Simulation summary

* reaction Mo((CH3)3CN)2(N(CH3)2)2(g) + 2 SiH2I2(g) → MoSi2(s) + 2 CH3C(CH2)CH3(g) + 2 CH3NCH2(g) + 4 H2(g) + 2 I2(g) + N2(g): optB88-vdW//rev-vdW-DF2 (remark: this method missed its lab check, putting depositions too far uphill) E_elec(products) − E_elec(reactants) 5.32 eV, Gibbs free energy of reaction at 200 °C and 1 bar partial pressure of each gas -0.62 eV, Gibbs free energy of reaction at 300 °C and 1 bar partial pressure of each gas -1.68 eV, Gibbs free energy of reaction at 400 °C and 1 bar partial pressure of each gas -2.74 eV
* reaction Co(Me-amd)2(g) + 4 O2(g) → Co(s) + 4 CO2(g) + 4 HCN(g) + 7 H2(g), Me-amd: N,N'-dimethylacetamidinate: rev-vdW-DF2 (remark: this method missed its lab check, putting depositions too far uphill) E_elec(products) − E_elec(reactants) -9.27 eV, Gibbs free energy of reaction at 200 °C and 1 bar partial pressure of each gas -16.94 eV, Gibbs free energy of reaction at 300 °C and 1 bar partial pressure of each gas -18.21 eV, Gibbs free energy of reaction at 400 °C and 1 bar partial pressure of each gas -19.50 eV
* reaction Ru(CH2CHCHCH2)(PhEt)(g) + 13 O2(g) → Ru(s) + 12 CO2(g) + 6 H2(g) + 2 H2O(g), PhEt: ethylbenzene: optB88-vdW//rev-vdW-DF2 (remark: this method missed its lab check, putting depositions too far uphill) E_elec(products) − E_elec(reactants) -52.57 eV, Gibbs free energy of reaction at 200 °C and 1 bar partial pressure of each gas -56.53 eV, Gibbs free energy of reaction at 300 °C and 1 bar partial pressure of each gas -57.20 eV, Gibbs free energy of reaction at 400 °C and 1 bar partial pressure of each gas -57.90 eV